CuAu-I GaAlAs$_{2}$, substitutional Co impurity at the Ga site, alloy with an ordered atomic arrangement by r2SCAN → Q$_{Bader}$(Co), q = -1 0.56 e